Computed values

gas-phase dissociative ionization e⁻ + HfCl3(OMe) → HfCl3⁺ + OCH3 + 2 e⁻
functional: B2GP-PLYP-D3(BJ)//ωB97X-D3(BJ)
remark: not checked against measurements
minimum energy thermochemically required for the reaction at 0 K: 13.23 eV

reaction SeO₂(OH)(g) + e⁻ → SeO₂⁻(g) + OH(g)
functional: B2GP-PLYP-D3(BJ)//ωB97X-D3(BJ)
remark: not checked against measurements
minimum energy thermochemically required for the reaction at 0 K: -0.98 eV

gas-phase dissociative ionization e⁻ + BCl2(OiPr) → BCl(OiPr) + Cl⁺ + 2 e⁻
functional: CCSD(T)//ωB97X-D3(BJ)
remark: not checked against measurements
minimum energy thermochemically required for the reaction at 0 K: 18.03 eV

gas-phase dissociative ionization e⁻ + ZrCpH2 → ZrCpH⁺ + H + 2 e⁻
functional: CCSD(T)//ωB97X-D3(BJ)
remark: not checked against measurements
minimum energy thermochemically required for the reaction at 0 K: 9.02 eV

electron-attachment-induced cleavage of vapor-phase MnH(CO)₃ into neutral Mn(CO)₃ and the atomic hydrogen anion
functional: ωB97M-V//ωB97X-D3(BJ)
remark: not checked against measurements; a ground state's spin is unsure
minimum energy thermochemically required for the reaction at 0 K: 1.83 eV

Cl⁺ fragment ion production via e⁻ + SnCl₂(C₂H₄) → SnCl(C₂H₄) + Cl⁺ + 2e⁻ in the gas phase
functional: PBE0-D3(BJ)//ωB97X-D3(BJ)
remark: not checked against measurements
minimum energy thermochemically required for the reaction at 0 K: 16.63 eV

gas-phase dissociative electron attachment e⁻ + HMe-amd → CH3NHC(CH3)NCH2 + H⁻, parent molecule: N,N'-dimethylacetamidine
functional: B2GP-PLYP-D3(BJ)//ωB97X-D3(BJ)
remark: not checked against measurements
minimum energy thermochemically required for the reaction at 0 K: 3.12 eV

gas-phase electron-impact dissociative ionization e + MoF₂ → MoF⁺ + F + 2e
functional: B2GP-PLYP-D3(BJ)//ωB97X-D3(BJ)
remark: not checked against measurements
minimum energy thermochemically required for the reaction at 0 K: 13.18 eV

gas-phase dissociative ionization e⁻ + Nb(NEt2)2 → Nb(NEt2) + NEt2⁺ (rearranged) + 2 e⁻
functional: ωB97M-V//ωB97X-D3(BJ)
remark: not checked against measurements
minimum energy thermochemically required for the reaction at 0 K: 8.76 eV

the gas-phase ion-pair formation e⁻ + MoEtCl4 → MoEtCl3⁺ (rearranged) + Cl⁻ + e⁻
functional: PBE0-D3(BJ)//ωB97X-D3(BJ)
remark: not checked against measurements
minimum energy thermochemically required for the reaction at 0 K: 6.74 eV

F⁺ fragment ion production via e⁻ + SeHF → SeH + F⁺ + 2e⁻ in the gas phase
functional: r2SCAN-D4//ωB97X-D3(BJ)
remark: not checked against measurements
minimum energy thermochemically required for the reaction at 0 K: 20.78 eV

gas-phase electron-impact dissociative ionization e + CF₃COF → CF₃CO⁺ + F + 2e, parent molecule: trifluoroacetyl fluoride
functional: CCSD(T)//ωB97X-D3(BJ)
minimum energy thermochemically required for the reaction at 0 K: 13.60 eV

the gas-phase dissociative ionization e⁻ + TaCl4(NEt2) → TaCl4⁺ + NEt2 + 2 e⁻
functional: r2SCAN-D4//ωB97X-D3(BJ)
remark: not checked against measurements
minimum energy thermochemically required for the reaction at 0 K: 10.20 eV

O⁺ fragment ion production via e⁻ + CoOF → CoF + O⁺ + 2e⁻ in the gas phase
functional: r2SCAN-D4//ωB97X-D3(BJ)
remark: not checked against measurements; a ground state's spin is unsure
minimum energy thermochemically required for the reaction at 0 K: 18.70 eV

gas-phase dissociative electron attachment e⁻ + PPhCl2 → PCl2 + Ph⁻
functional: B2GP-PLYP-D3(BJ)//ωB97X-D3(BJ)
remark: not checked against measurements
minimum energy thermochemically required for the reaction at 0 K: 2.39 eV

gas-phase ion-pair formation e⁻ + GaH(OtBu) → Ga(OtBu)⁺ + H⁻ + e⁻
functional: B2GP-PLYP-D3(BJ)//ωB97X-D3(BJ)
remark: not checked against measurements
minimum energy thermochemically required for the reaction at 0 K: 9.25 eV

gas-phase electron-impact dissociative ionization e + ZnBr₂ → ZnBr⁺ + Br + 2e
functional: ωB97M-V//ωB97X-D3(BJ)
remark: not checked against measurements
minimum energy thermochemically required for the reaction at 0 K: 12.42 eV

the gas-phase dissociative ionization e⁻ + Ti(OtBu) → Ti⁺ + OtBu + 2 e⁻
functional: r2SCAN-D4//ωB97X-D3(BJ)
remark: not checked against measurements; a ground state's spin is unsure
minimum energy thermochemically required for the reaction at 0 K: 10.50 eV

gas-phase electron-impact dissociative ionization e + InCl₂(NH₂) → InCl(NH₂)⁺ + Cl + 2e
functional: B2GP-PLYP-D3(BJ)//ωB97X-D3(BJ)
remark: not checked against measurements
minimum energy thermochemically required for the reaction at 0 K: 11.22 eV

process GeBr(g) + e⁻ → Ge(g) + Br⁺(g) + 2e⁻
functional: ωB97M-V//ωB97X-D3(BJ)
remark: not checked against measurements; an atom's spin-orbit lowering may be too small
minimum energy thermochemically required for the reaction at 0 K: 15.14 eV

gas-phase dissociative ionization e⁻ + Ti(CH2SiMe3)Cl3 → Ti(CH2SiMe3)Cl2 + Cl⁺ + 2 e⁻
functional: B2GP-PLYP-D3(BJ)//ωB97X-D3(BJ)
remark: not checked against measurements
minimum energy thermochemically required for the reaction at 0 K: 17.26 eV

the gas-phase dissociative electron attachment e⁻ + ZnMe(StBu) → ZnMe + StBu⁻
functional: r2SCAN-D4//ωB97X-D3(BJ)
remark: not checked against measurements
minimum energy thermochemically required for the reaction at 0 K: 1.45 eV

the gas-phase dissociative electron attachment e⁻ + BHF2 → BHF + F⁻
functional: ωB97M-V//ωB97X-D3(BJ)
remark: not checked against measurements
minimum energy thermochemically required for the reaction at 0 K: 4.11 eV

gas-phase dissociative ionization e⁻ + BCl2(NHtBu) → BCl(NHtBu)⁺ + Cl + 2 e⁻
functional: ωB97M-V//ωB97X-D3(BJ)
remark: not checked against measurements
minimum energy thermochemically required for the reaction at 0 K: 11.32 eV

the gas-phase ion-pair formation e⁻ + SiMe3(OEt) → SiMe2(OEt)⁺ + CH3⁻ + e⁻
functional: r2SCAN-D4//ωB97X-D3(BJ)
remark: not checked against measurements
minimum energy thermochemically required for the reaction at 0 K: 9.77 eV

polar dissociation of [NbCl₅]2(g) into NbCl₅⁺ and NbCl₅⁻ by electron impact
functional: ωB97M-V//ωB97X-D3(BJ)
remark: not checked against measurements
minimum energy thermochemically required for the reaction at 0 K: 7.39 eV

gas-phase dissociative ionization e⁻ + MoO2(OEt) → MoO(OEt)⁺ + O + 2 e⁻
functional: CCSD(T)//ωB97X-D3(BJ)
remark: not checked against measurements; some of this molecule's thresholds have a large triples correction
minimum energy thermochemically required for the reaction at 0 K: 14.06 eV

Si(CF₃)F⁻ formation by electron attachment to gas-phase Si(CF₃)F₂ with loss of a neutral fluorine atom
functional: PBE0-D3(BJ)//ωB97X-D3(BJ)
remark: not checked against measurements
minimum energy thermochemically required for the reaction at 0 K: 3.54 eV

the gas-phase dissociative electron attachment e⁻ + HfEt(NMe2) → HfEt + NMe2⁻
functional: r2SCAN-D4//ωB97X-D3(BJ)
remark: not checked against measurements; the spin-orbit correction may lower a closed shell slightly too much
minimum energy thermochemically required for the reaction at 0 K: 3.52 eV

gas-phase dissociative ionization e⁻ + Ni(CO)2(PMe3) → Ni(CO)2 + PMe3⁺ + 2 e⁻
functional: r2SCAN-D4//ωB97X-D3(BJ)
remark: not checked against measurements
minimum energy thermochemically required for the reaction at 0 K: 9.28 eV

the gas-phase dissociative ionization e⁻ + SiCl(OMe) → SiCl⁺ + OCH3 + 2 e⁻
functional: r2SCAN-D4//ωB97X-D3(BJ)
remark: not checked against measurements
minimum energy thermochemically required for the reaction at 0 K: 12.03 eV

I⁺ fragment ion production via e⁻ + CHI₃ → CHI₂ + I⁺ + 2e⁻ in the gas phase
functional: r2SCAN-D4//ωB97X-D3(BJ)
minimum energy thermochemically required for the reaction at 0 K: 12.07 eV